First-principles data

amorphous InGaZnO4 (cooled at 3 K/ps), Ga atom (bonded to 4 O; 3.18 Å from the defect) at an O vacancy holding one H (charge -1; as H on metal; the missing O was bonded to 1 In, 1 Ga and 2 Zn; nearest metals Ga at 1.7 Å, Zn at 1.9 Å, In at 2.4 Å, Zn at 2.5 Å and Ga at 3.5 Å); r2SCAN (remark: such values missed their lab check; a learned potential made the glass; it may ionize in a larger cell; metals trap two of the electrons, and in HSE06 such forms are almost never as stable as charge +1); gallium-71 quadrupolar coupling C_Q 13.8 MHz; electric-field-gradient (EFG) asymmetry η 0.29